[transition-state theory on r2SCAN-D4//PBE0-D3(BJ)] the gas-phase reaction SbH2Me → SbH + CH4 (remark: not checked against measurements; the products need a change of spin): log10 of the high-pressure-limit unimolecular rate constant k∞ in s⁻¹ at 200 °C = -6.2, log10 of the high-pressure-limit unimolecular rate constant k∞ in s⁻¹ at 300 °C = -2.8, log10 of the high-pressure-limit unimolecular rate constant k∞ in s⁻¹ at 400 °C = -0.3
[transition-state theory on r2SCAN-D4//PBE0-D3(BJ)] gas-phase reaction SiF3(NEtMe) → SiF3(NHMe) + C2H4 (remark: not checked against measurements): log10 of the high-pressure-limit unimolecular rate constant k∞ in s⁻¹ at 200 °C = -18.4, log10 of the high-pressure-limit unimolecular rate constant k∞ in s⁻¹ at 300 °C = -12.8, log10 of the high-pressure-limit unimolecular rate constant k∞ in s⁻¹ at 400 °C = -8.8
[transition-state theory on CCSD(T)//PBE0-D3(BJ)] the gas-phase reaction SbH2(NiPr2) → SbH2(NHiPr) + propene (remark: not checked against measurements): log10 of the high-pressure-limit unimolecular rate constant k∞ in s⁻¹ at 200 °C = -15.8, log10 of the high-pressure-limit unimolecular rate constant k∞ in s⁻¹ at 300 °C = -10.7, log10 of the high-pressure-limit unimolecular rate constant k∞ in s⁻¹ at 400 °C = -7.2
[transition-state theory on r2SCAN-D4//PBE0-D3(BJ)] gas-phase reaction SnH3F → SnH2 + HF (remark: not checked against measurements): log10 of the high-pressure-limit unimolecular rate constant k∞ in s⁻¹ at 200 °C = -7.9, log10 of the high-pressure-limit unimolecular rate constant k∞ in s⁻¹ at 300 °C = -4.1, log10 of the high-pressure-limit unimolecular rate constant k∞ in s⁻¹ at 400 °C = -1.4
[transition-state theory on ωB97M-V//PBE0-D3(BJ)] gas-phase reaction TiCl3(O2CH) → TiHCl3 + CO2 (remark: not checked against measurements): log10 of the high-pressure-limit unimolecular rate constant k∞ in s⁻¹ at 200 °C = -3.5, log10 of the high-pressure-limit unimolecular rate constant k∞ in s⁻¹ at 300 °C = -0.6, log10 of the high-pressure-limit unimolecular rate constant k∞ in s⁻¹ at 400 °C = 1.5
[transition-state theory on CCSD(T)//PBE0-D3(BJ)] gas-phase reaction MoO(NMe2)4 → Mo(O)H(NMe2)3 + MeN=CH2 (remark: not checked against measurements): log10 of the high-pressure-limit unimolecular rate constant k∞ in s⁻¹ at 200 °C = -6.7, log10 of the high-pressure-limit unimolecular rate constant k∞ in s⁻¹ at 300 °C = -3.3, log10 of the high-pressure-limit unimolecular rate constant k∞ in s⁻¹ at 400 °C = -1.0
[transition-state theory on ωB97M-V//PBE0-D3(BJ)] the gas-phase reaction Si(iBu)Cl3 → SiHCl3 + Me2C=CH2 (remark: not checked against measurements): log10 of the high-pressure-limit unimolecular rate constant k∞ in s⁻¹ at 200 °C = -19.0, log10 of the high-pressure-limit unimolecular rate constant k∞ in s⁻¹ at 300 °C = -13.4, log10 of the high-pressure-limit unimolecular rate constant k∞ in s⁻¹ at 400 °C = -9.5
[transition-state theory on ωB97M-V//PBE0-D3(BJ)] gas-phase reaction W(NtBu)2H(NMe2) → W(NtBu)2 + HNMe2 (remark: not checked against measurements; the saddle lies below the separated products; spin-contaminated): log10 of the high-pressure-limit unimolecular rate constant k∞ in s⁻¹ at 200 °C = -17.6, log10 of the high-pressure-limit unimolecular rate constant k∞ in s⁻¹ at 300 °C = -11.3, log10 of the high-pressure-limit unimolecular rate constant k∞ in s⁻¹ at 400 °C = -6.8
[transition-state theory on ωB97M-V//PBE0-D3(BJ)] the gas-phase reaction GaCl2(NiPr2) → GaCl2(NHiPr) + propene (remark: not checked against measurements): log10 of the high-pressure-limit unimolecular rate constant k∞ in s⁻¹ at 200 °C = -19.2, log10 of the high-pressure-limit unimolecular rate constant k∞ in s⁻¹ at 300 °C = -13.4, log10 of the high-pressure-limit unimolecular rate constant k∞ in s⁻¹ at 400 °C = -9.4
[transition-state theory on ωB97M(2)//PBE0-D3(BJ)] gas-phase reaction Mg(NEt2)2 → MgH(NEt2) + EtN=CHMe (remark: not checked against measurements): log10 of the high-pressure-limit unimolecular rate constant k∞ in s⁻¹ at 200 °C = -1.2, log10 of the high-pressure-limit unimolecular rate constant k∞ in s⁻¹ at 300 °C = 1.4, log10 of the high-pressure-limit unimolecular rate constant k∞ in s⁻¹ at 400 °C = 3.2
[transition-state theory on ωB97M(2)//PBE0-D3(BJ)] gas-phase reaction Te(NiPr2)2 → Te(NHiPr)(NiPr2) + propene (remark: not checked against measurements): log10 of the high-pressure-limit unimolecular rate constant k∞ in s⁻¹ at 200 °C = -16.6, log10 of the high-pressure-limit unimolecular rate constant k∞ in s⁻¹ at 300 °C = -11.4, log10 of the high-pressure-limit unimolecular rate constant k∞ in s⁻¹ at 400 °C = -7.7
[transition-state theory on r2SCAN-D4//PBE0-D3(BJ)] the gas-phase reaction GeH3(OEt) → GeH4 + MeCHO (remark: not checked against measurements): log10 of the high-pressure-limit unimolecular rate constant k∞ in s⁻¹ at 200 °C = -14.7, log10 of the high-pressure-limit unimolecular rate constant k∞ in s⁻¹ at 300 °C = -9.8, log10 of the high-pressure-limit unimolecular rate constant k∞ in s⁻¹ at 400 °C = -6.3
[transition-state theory on CCSD(T)//PBE0-D3(BJ)] gas-phase reaction TiCl3(OiPr) → TiHCl3 + Me2CO (remark: not checked against measurements; the saddle lies below the separated products; a structure keeps a stray imaginary mode): log10 of the high-pressure-limit unimolecular rate constant k∞ in s⁻¹ at 200 °C = -10.2, log10 of the high-pressure-limit unimolecular rate constant k∞ in s⁻¹ at 300 °C = -6.0, log10 of the high-pressure-limit unimolecular rate constant k∞ in s⁻¹ at 400 °C = -3.1
[transition-state theory on ωB97M-V//PBE0-D3(BJ)] gas-phase reaction Se(iBu)2 → SeH(iBu) + Me2C=CH2 (remark: not checked against measurements): log10 of the high-pressure-limit unimolecular rate constant k∞ in s⁻¹ at 200 °C = -17.9, log10 of the high-pressure-limit unimolecular rate constant k∞ in s⁻¹ at 300 °C = -12.2, log10 of the high-pressure-limit unimolecular rate constant k∞ in s⁻¹ at 400 °C = -8.2
[transition-state theory on ωB97M(2)//PBE0-D3(BJ)] gas-phase reaction GeMe3(NHtBu) → GeMe3(NH2) + Me2C=CH2 (remark: not checked against measurements): log10 of the high-pressure-limit unimolecular rate constant k∞ in s⁻¹ at 200 °C = -17.7, log10 of the high-pressure-limit unimolecular rate constant k∞ in s⁻¹ at 300 °C = -12.3, log10 of the high-pressure-limit unimolecular rate constant k∞ in s⁻¹ at 400 °C = -8.5
[transition-state theory on PBE0-D3(BJ)] gas-phase reaction Ba(NMe2)2 → BaH(NMe2) + MeN=CH2 (remark: not checked against measurements; the saddle lies below the separated products): log10 of the high-pressure-limit unimolecular rate constant k∞ in s⁻¹ at 200 °C = -1.1, log10 of the high-pressure-limit unimolecular rate constant k∞ in s⁻¹ at 300 °C = 2.5, log10 of the high-pressure-limit unimolecular rate constant k∞ in s⁻¹ at 400 °C = 4.7